{"formula": "clean Pt(111) surface", "case": "one impact of a neutral 6.8 eV Xe atom, incident axis tilted 30° from the surface normal, two top-layer Pt atoms 1.73 and 1.21 Å off axis, slab T = 0 K, depth from the top host atom (+ below, − above)", "xc": "r²SCAN molecular dynamics", "remark": "one trajectory, not a mean", "gain in potential energy (at 119.4 fs) [eV]": 3.68, "gain in potential energy (at 161.4 fs) [eV]": 2.59, "gain in potential energy (at 197.4 fs) [eV]": 2.34, "gain in potential energy (at 233.4 fs) [eV]": 2.85, "gain in potential energy (at 305.4 fs) [eV]": 2.24, "gain in potential energy (at 341.4 fs) [eV]": 1.53}
{"formula": "an isolated pair of neutral Be and P atoms", "case": "lowest electronic state found, spin-unrestricted", "xc": "scalar-relativistic r²SCAN", "net number of unpaired spins (0.7 Å apart)": 1, "net number of unpaired spins (0.8 Å apart)": 1, "net number of unpaired spins (0.9 Å apart)": 1, "net number of unpaired spins (1 Å apart)": 1, "net number of unpaired spins (1.1 Å apart)": 1, "net number of unpaired spins (1.2 Å apart)": 1}
{"formula": "NH-covered TiN(111) with one group on every site that the next nitrogen layer would occupy", "case": "Mo(CO)6 adsorbed, A = 0.93 nm² per cell", "xc": "r²SCAN+rVV10", "change in the cell's dipole moment on adsorption (positive if its positive end points outward) [e Å]": -0.28, "change in work function on adsorption [eV]": 0.53, "zero-point correction to the adsorption energy [eV]": -0.01, "harmonic entropy of adsorption (250 °C, 1 bar) [J/(mol K)]": -161}
{"formula": "AlN(0001) with NH2 and NH3 coadsorbed in a 3:1 ratio and occupying all top-layer Al sites", "case": "band of the rock of NH2 bonded to Al (mixed with the wag of NH2 bonded to Al; rock of NH3 bonded to Al; the highest in wavenumber of 3 such; 5 modes per cell), in-plane cell area of 1.0 nm²", "xc": "DFT-PBEsol", "remark": "not checked against measurements; the slab has an unscreened polarization field", "infrared intensity (per cell, field normal to the surface) [km/mol]": 26}
{"formula": "copper adatom on cobalt (10-10)", "xc": "RPBE", "remark": "the same calculation in r2SCAN+rVV10 missed its lab check on metal adatoms", "adsorption energy from the free atom (negative if bound) [eV]": -2.822}
{"formula": "P42/nmc tetragonal HfO2:(Y,F), Y on 12.5% of cation sites, F on 6.25% of anion sites", "case": "relaxed lattice parameters and positions (zero stress), one Hf28Y4O60F4 SQS, no configurational averaging", "xc": "r²SCAN+rVV10", "remark": "not checked against measurements; the tetragonal cell is distorted, and is tetragonal only on average", "mean optical permittivity": 4.52}
{"formula": "surface decomposition of W(CH3)* to W* + CH3* over W(110)", "xc": "rev-vdW-DF2", "W-C distance in the transition state (breaking bond) [Å]": 2.70, "magnitude of the transition state's imaginary frequency (rigid slab) [cm-1]": 161, "net Bader charge on the adsorbate in the transition state [e]": -0.49, "zero-point correction to the forward barrier [eV]": 0.00}
{"formula": "interstitial oxygen in amorphous gallium zinc oxide (Ga:Zn = 1:5)", "case": "at a site where it rests at charge 0 as a peroxide ion, with O bonded to Zn at 2.03 Å, Zn at 2.04 Å, Zn at 2.06 Å, and O bonded to Zn at 1.93 Å, Zn at 2.10 Å, Fermi level at the conduction band minimum, against ½O2", "xc": "HISS", "remark": "a learned potential made the glass; not checked against measurements, and a related check on crystals missed; one site in one model", "formation energy (charge 0) [eV]": 0.52, "formation energy (charge -2) [eV]": -2.12}
{"formula": "the reaction O3* → O2* + O* on Rh(111) precovered with 1.9 acac per nm²", "case": "1.57 nm² cell, acac: acetylacetonate", "xc": "harmonic transition-state theory on RPBE//rev-vdW-DF2", "remark": "the layer rearranges into a higher form than its reference, and a lower one may exist; no saddle, as the path falls straight to the products; may be too fast, as any rise to the separated fragments isn't counted; a reactant or product has no intact minimum", "log10 of the backward rate constant in s⁻¹ (300 °C, per site at unit coverages)": -5.4}
{"formula": "a-InGaZnO4", "case": "Zn atom (with a share of the trapped electrons; neighbours O at 2.02, 2.05 and 2.09 Å; nearest metal Ga at 2.38 Å; 1.51 Å from the defect) at an O vacancy (charge 0; the missing O was bonded to 1 In, 1 Ga and 2 Zn; nearest metals Zn at 1.5 Å, Ga at 2.0 Å, Zn at 2.3 Å, In at 2.9 Å and Ga at 3.3 Å)", "xc": "DFT-r2SCAN", "remark": "not checked against measurements; a learned potential made the glass; with the core hole its sign may differ", "initial-state Zn 1s binding-energy shift (relative to its element's mean in the defect-free film) [eV]": 0.56, "initial-state Zn 1s binding-energy shift (relative to the same atom without the defect) [eV]": 0.72}
{"formula": "wurtzite Al0.83Sc0.17N alloyed with Lu at 12.5% of the cation sites", "case": "single-domain, fully relaxed Al34Sc8Lu6N48 supercell, one special quasi-random structure", "xc": "r²SCAN+rVV10", "remark": "this method missed its lab check", "piezoelectric constant d33 [pm/V]": 17.6, "piezoelectric constant d31 [pm/V]": -6.7, "piezoelectric constant d15 [pm/V]": -2.6, "piezoelectric constant d33,f of a clamped film (along c) [pm/V]": 10.04}
{"formula": "A-type La2O3", "case": "Ce_La center", "xc": "DFT-HSE06", "remark": "not checked against measurements", "zero phonon line (hole capture at charge 0) [eV]": 2.76, "relaxation energy (hole capture at charge 0) [eV]": 1.30, "mean phonon energy (hole capture at charge 0) [meV]": 55, "lower bound on the Huang Rhys factor (hole capture at charge 0)": 23.5, "classical barrier to nonradiative capture (hole capture at charge 0) [eV]": 0.41, "emission peak if radiative (hole capture at charge 0) [eV]": 1.46}